{"compound": "hydroxylated α-Al2O3(0001), with 15.3 bridging OH per nm²", "system": "band of the symmetric Ru-C stretch of C bonded to O and Ru (mixed with the symmetric Ru-C stretch of C bonded to three C and Ru; skeletal bend at C bonded to three C and Ru; one mode per cell) at the reacting site after the step Ru(dmbd)(CO)3 → Ru(dmbd)(CO)2* + CO (dmbd = 2,3-dimethylbutadiene), 1.4 nm² cell", "method": "rev-vdW-DF2", "remark": "not checked against measurements; the product may have lower forms", "infrared intensity (per cell, field normal to the surface) [km/mol]": 0.2}
{"compound": "cubic Y2O3", "space_group": "Ia-3", "system": "Sn on Y's site, charge 0, spin 1/2, on the Y site with 6 O at a mean 2.28 Å, about S6 symmetry, nucleus: Y with 6 O at 2.25 to 2.33 Å, 4.0 Å from the atom with the most spin, mean of 6 alike", "method": "HSE06 hybrid DFT", "remark": "this charge is never the stable one; the isotropic part lacks core polarization", "principal ⁸⁹Y hyperfine value (smallest in size) [MHz]": -3.08, "principal ⁸⁹Y hyperfine value (middle in size) [MHz]": -3.13, "principal ⁸⁹Y hyperfine value (largest in size) [MHz]": -3.94}
{"compound": "x = 1.5 composition of a-SiOₓ modeled by Si₄₄O₆₆", "system": "one NH3 molecule, most favorable site in one cell, center to nearest glass atom 2.2 Å before insertion, shortest contact after insertion 1.96 Å for N–Si", "method": "r2SCAN+rVV10", "remark": "not checked against measurements; the glass is a bond-switching model", "solution energy (from the free gas, negative if bound) [eV]": -0.76, "zero-point correction to the solution energy [eV]": 0.18}
{"compound": "surface reaction Si₃H₈(a) → SiH₃SiH₂(a) + SiH₃(a) on Si-terminated Mo₃Si(110) with I preadsorbed at 5.9 atoms nm⁻²", "system": "slab cell with a surface area of 1.35 nm²", "method": "RPBE//rev-vdW-DF2", "remark": "an adsorbed state may be short-lived; the layer rearranges into a higher form than its reference, and a lower one may exist; no saddle, and the path may rise further", "energy of the proposed path's top above the separately adsorbed products [eV]": 1.19}
{"compound": "(0001) surface of rhenium carrying 3.8 O per nm² on the terrace", "system": "etch step *ReO2 + *O → ReO3(g) (the Re is an adatom, and takes O from the terrace), 1.05 nm² slab cell", "method": "RPBE//r2SCAN+rVV10", "remark": "not checked against measurements", "reaction energy (to the adsorbed products, before desorption) [eV]": 0.44, "reaction energy (to the adsorbed product in its lowest form found) [eV]": 0.44}
{"compound": "reaction Ti(CH3CH(CH3)O)4(g) + 1/2 [AlI3]2(g) + 3/2 H2(g) → TiAl(s) + 2 CH3CH(CH3)OH(g) + 2 CH3C(CH3)O(g) + 3 HI(g)", "method": "ωB97M(2) with measured sublimation enthalpies and rev-vdW-DF2's formation energy of the solid", "remark": "the same calculation in ωB97M-V missed its lab check", "reaction enthalpy at 298 K [eV]": 7.81}
{"compound": "isolated HfO₂(100) slab of 8 cation layers cleaved from the bulk polar orthorhombic Pmn21 phase", "system": "hkl in the 3.4 × 5.1 × 3.8 Å cell setting, 3 H₂O/39 Å² adsorbed on each face", "method": "one-shot HSE06 on r2SCAN+rVV10 orbitals and geometries", "remark": "not checked against measurements; sensitive to the arrangement of H; the k-mesh can miss a band edge", "ionisation energy (mean of both faces) [eV]": 6.82, "electron affinity (mean of both faces) [eV]": 1.08, "calculated band gap (counting any surface states) [eV]": 5.73}
{"compound": "HfN", "space_group": "Fm3̄m, #225", "system": "freestanding 0.48-nm-thick (110)-oriented thin film, 3-layer slab", "method": "r2SCAN meta-GGA", "remark": "magnetic here, unlike the bulk, perhaps spuriously", "density of states at the Fermi level [states/(eV atom)]": 0.469}
{"compound": "ZrO₂(001) (monoclinic, clean surface)", "system": "ordered monolayer of the alcohol C10H5F17O (R-OH → RO* + H*, R = 1H,1H,2H,2H-perfluorodecyl, H* on a surface anion), molecular coverage 1.86 nm⁻², 1 per periodic cell", "method": "rev-vdW-DF2", "remark": "this kind of calculation missed its lab check; such changes were mostly too negative; the surface may rebuild to a lower form; the reference surface relaxed to a lower form", "change in work function on coating (the step in the vacuum level, with no band bending) [eV]": -0.75}
{"compound": "octafluorocyclobutane adsorbed on a free monolayer of WS2", "system": "undissociated, 0.72 molecules/nm²", "method": "r2SCAN+rVV10", "deformation energy of the surface [eV]": 0.00, "deformation energy of the adsorbate [eV]": 0.00, "interaction energy of the deformed adsorbate and surface [eV]": -0.34, "nonlocal dispersion term of the adsorption energy [eV]": -0.27}
{"compound": "single Au adatom on uncoated RuO₂(110)", "method": "transition-state theory on RPBE with rev-vdW-DF2's prefactor", "remark": "the same calculation in r2SCAN+rVV10 missed its lab check on barriers; the search for paths was incomplete; the slab's magnetism may be an artefact", "rate per path of hopping in the easiest direction (25 °C) [s⁻¹]": 3.6e+06, "rate per path of hopping in the easiest direction (100 °C) [s⁻¹]": 4.9e+07, "rate per path of hopping in the easiest direction (250 °C) [s⁻¹]": 9.7e+08, "rate per path of hopping in the easiest direction (400 °C) [s⁻¹]": 5e+09}
{"compound": "gas-phase dissociative electron attachment e⁻ + SbH(NEtMe)2 → SbH(NEtMe) + NEtMe⁻", "method": "PBE0-D3(BJ)//ωB97X-D3(BJ)", "remark": "not checked against measurements", "thermochemical threshold energy at 0 K [eV]": 1.52}
{"compound": "sinoite (Si₂N₂O)", "system": "Sc on the Si site (Sc_{Si}), ground-state configuration in each charge state", "method": "HSE06 hybrid DFT", "remark": "not checked against measurements", "relaxation volume (charge +1, Fermi level at the valence band top) [Å³]": 10.0, "relaxation volume (charge +1, Fermi level at the conduction band bottom) [Å³]": 19.3}
{"compound": "CHCCHCC* → CHCC* + CHC* on O-precovered (6.6 nm⁻²) Al/Co-terminated CoAl(110)", "system": "slab cell with a surface area of 0.91 nm²", "method": "harmonic transition-state theory on RPBE//rev-vdW-DF2", "remark": "the layer rearranges into a higher form than its reference, and a lower one may exist; the barrier may be far too high, as the top wasn't joined to the reactant; no saddle, as the path falls straight to the products", "log10 of the forward rate constant in s⁻¹ (200 °C)": 0.7, "log10 of the forward rate constant in s⁻¹ (300 °C)": 3.0, "log10 of the forward rate constant in s⁻¹ (400 °C)": 4.7, "log10 of the backward rate constant in s⁻¹ (300 °C, per site at unit coverages)": -2.8}
{"compound": "non-crystalline In–Ga–Zn oxide with [In]:[Ga]:[Zn] = 2:3:1", "system": "In atom (bonded to 4 O; to 5 O without the defect; 2.36 Å from the defect) at an O vacancy (charge 0; the missing O was bonded to 2 In, 1 Ga and 1 Zn; nearest metals Zn at 1.6 Å, Ga at 1.7 Å, In at 2.4 Å, In at 2.6 Å and In at 3.5 Å)", "method": "r2SCAN meta-GGA", "remark": "not checked against measurements; a learned potential made the glass; with the core hole its sign may differ", "initial-state In 1s binding-energy shift (relative to its element's mean in the defect-free film) [eV]": 0.82, "initial-state In 1s binding-energy shift (relative to the same atom without the defect) [eV]": 0.28}
{"compound": "amorphous In-Ga oxide (In:Ga = 1:2)", "system": "O atom (bonded to 1 In and 2 Ga; 3.64 Å from the defect) at an O vacancy (charge 0; the missing O was bonded to 2 In and 2 Ga; nearest metals In at 1.8 Å, Ga at 2.1 Å, Ga at 2.1 Å, In at 2.6 Å and Ga at 3.3 Å)", "method": "LAK on r2SCAN geometries", "remark": "such values missed their lab check; a learned potential made the glass", "quadrupole coupling C_Q of ¹⁷O [MHz]": 6.49}